First-principles data

1. NaBiO<sub>3</sub>(0001)/Nb<sub>2</sub>O<sub>5</sub>(100) heterojunction: r2SCAN+rVV10 with HSE06 band edges valence-band edge of NaBiO<sub>3</sub> above that of Nb<sub>2</sub>O<sub>5</sub> 0.306 eV, conduction-band edge of NaBiO<sub>3</sub> above that of Nb<sub>2</sub>O<sub>5</sub> -1.17 eV
2. CaF<sub>2</sub>(111)/CaCO<sub>3</sub>(0001) heterojunction: r2SCAN+rVV10 with HSE06 band edges valence-band edge of CaF<sub>2</sub> above that of CaCO<sub>3</sub> -2.39 eV, conduction-band edge of CaF<sub>2</sub> above that of CaCO<sub>3</sub> -0.0290 eV
3. LiF(100)/NaCl(100) heterojunction: r2SCAN+rVV10 with HSE06 band edges valence-band edge of LiF above that of NaCl -2.51 eV, conduction-band edge of LiF above that of NaCl 2.65 eV
4. MgCl<sub>2</sub>(0001)/MoSe<sub>2</sub>(0001) heterojunction: r2SCAN+rVV10 with HSE06 band edges valence-band edge of MgCl<sub>2</sub> above that of MoSe<sub>2</sub> -3.63 eV, conduction-band edge of MgCl<sub>2</sub> above that of MoSe<sub>2</sub> 1.98 eV
5. AlAs(110)/SrWO<sub>4</sub>(001) heterojunction: r2SCAN+rVV10 with HSE06 band edges valence-band edge of AlAs above that of SrWO<sub>4</sub> 3.58 eV, conduction-band edge of AlAs above that of SrWO<sub>4</sub> -0.390 eV
6. hexagonal MoS<sub>2</sub>(0001)/PbF<sub>2</sub>(111) heterojunction: r2SCAN+rVV10 with HSE06 band edges valence-band edge of MoS<sub>2</sub> above that of PbF<sub>2</sub> 1.78 eV, conduction-band edge of MoS<sub>2</sub> above that of PbF<sub>2</sub> -2.20 eV
7. LiOH(001)/Si(100) heterojunction: r2SCAN+rVV10 with HSE06 band edges valence-band edge of LiOH above that of Si -1.41 eV, conduction-band edge of LiOH above that of Si 3.66 eV
8. SrO(100)/AgTcO<sub>4</sub>(001) heterojunction: r2SCAN+rVV10 with HSE06 band edges valence-band edge of SrO above that of AgTcO<sub>4</sub> 0.765 eV, conduction-band edge of SrO above that of AgTcO<sub>4</sub> 3.02 eV